Simulation summary

Compound & System & Method & Remark & ⁶⁷Zn NQCC (C_Q) [MHz] & Quadrupolar asymmetry parameter η$_{Q}$ \\
\hline
amorphous InGaZnO4 (cooled at 270 K/ps) & Zn atom (neighbours O at 1.85, 1.93, 2.06 and 2.16 Å; nearest metal In at 2.98 Å; 2.73 Å from the defect) at interstitial H (charge +1; as a hydroxyl; nearest metals Zn at 2.6 Å, Zn at 2.6 Å, Zn at 2.7 Å, In at 2.9 Å and Ga at 3.1 Å) & DFT (r2SCAN) & such values missed their lab check; a learned potential made the glass & -33.0 & 0.70 \\